We ran GGA-PBE on I2 La2 Po1 (P-3m1, No. 164) and found that its formation energy from the elements is -1.36 eV atom⁻¹.
When the hafnium molybdenum silicide HfMoSi (P-62m, No. 189) is calculated with r²SCAN, the formation energy from the elements is -0.66 eV atom⁻¹.
We ran r²SCAN+rVV10 on Br1 Fe1 H1 O1 (C2/m, No. 12) and found that its formation energy from the elements is -1.02 eV atom⁻¹.
When B3 Co2 Ta3 Te1 (C2/m, No. 12) is calculated with r²SCAN+rVV10, the formation energy from the elements is -0.53 eV atom⁻¹.
We ran r²SCAN on MgMnVTe3 (Pmmn) and found that its formation energy from the elements is -0.72 eV atom⁻¹.
We ran r²SCAN+rVV10 on Ba1 Hg1 Si1 Te4 (I-4, No. 82) and found that its formation energy from the elements is -0.71 eV atom⁻¹.
When ordered Ge0.5Si0.5O2 (R3, No. 146) is calculated with r²SCAN, the formation energy from the elements is -2.36 eV atom⁻¹.
When scheelite-type SrCrO4 is calculated with r²SCAN+rVV10, the formation energy from the elements is -2.58 eV atom⁻¹. In experiments on SrCrO4 (monoclinic, P21/c), the formation enthalpy is -1435 kJ/mol.
We ran r²SCAN on the Rh-Ir-Ag-Zn compound Rh8IrAg3Zn12 (P4/mmm, No. 123) and found that its formation energy from the elements is -0.38 eV atom⁻¹.
When Sr2Mn2O5 (Ima2) is calculated with r²SCAN+U, the formation energy from the elements is -2.56 eV atom⁻¹.
When As1 O4 Sb1 (P2_1/m, No. 11) is calculated with GGA-PBE, the formation energy from the elements is -1.25 eV atom⁻¹.
We ran HSE on the rubidium manganese iron fluoride RbMnFeF6 (F-43m, No. 216) and found that its formation energy from the elements is -2.84 eV atom⁻¹.